- Sn2InPt2PdY3 (No. 38): DFT-r2SCAN (remark: metallic, and in good metals electrons carry most of the heat) Pugh ratio (K/G) 2.31, longitudinal sound velocity vL 4.28 km/s, shear sound velocity 2.24 km/s, average sound velocity 2.51 km/s, Debye temperature θD 268 K, minimum lattice thermal conductivity 0.63 W m-1 K-1
- Sr2MnReO6 (P21/c): r2SCAN+U Pugh ratio (K/G) 2.43, longitudinal sound velocity vL 5.64 km/s, shear sound velocity 2.91 km/s, average sound velocity 3.26 km/s, Debye temperature θD 415 K, minimum lattice thermal conductivity 1.2 W m-1 K-1
- CoCr2V8 (No. 12): DFT-r2SCAN (remark: metallic, and in good metals electrons carry most of the heat) Pugh ratio (K/G) 3.44, longitudinal sound velocity vL 6.61 km/s, shear sound velocity 3.02 km/s, average sound velocity 3.41 km/s, Debye temperature θD 438 K, minimum lattice thermal conductivity 1.3 W m-1 K-1
- BaRh6Ge3Si (P-6m2): DFT-r2SCAN (remark: metallic, and in good metals electrons carry most of the heat) Pugh ratio (K/G) 2.18, longitudinal sound velocity vL 5.42 km/s, shear sound velocity 2.89 km/s, average sound velocity 3.23 km/s, Debye temperature θD 383 K, minimum lattice thermal conductivity 0.99 W m-1 K-1
- NaV3(SO4)2(OH)6 (R-3m): r2SCAN+U Pugh ratio (K/G) 1.56, longitudinal sound velocity vL 6.14 km/s, shear sound velocity 3.61 km/s, average sound velocity 4.00 km/s, Debye temperature θD 554 K, minimum lattice thermal conductivity 1.6 W m-1 K-1
- Nb4O5 (No. 137): DFT-r2SCAN Pugh ratio (K/G) 1.95, longitudinal sound velocity vL 7.69 km/s, shear sound velocity 4.25 km/s, average sound velocity 4.73 km/s, Debye temperature θD 618 K, minimum lattice thermal conductivity 1.7 W m-1 K-1
- Ag3Ca3SbP2 (No. 189): DFT-r2SCAN Pugh ratio (K/G) 1.64, longitudinal sound velocity vL 4.77 km/s, shear sound velocity 2.77 km/s, average sound velocity 3.07 km/s, Debye temperature θD 329 K, minimum lattice thermal conductivity 0.74 W m-1 K-1
- HfPd6Ga (P4/mmm): DFT-r2SCAN (remark: metallic, and in good metals electrons carry most of the heat) Pugh ratio (K/G) 2.66, longitudinal sound velocity vL 4.76 km/s, shear sound velocity 2.38 km/s, average sound velocity 2.67 km/s, Debye temperature θD 321 K, minimum lattice thermal conductivity 0.86 W m-1 K-1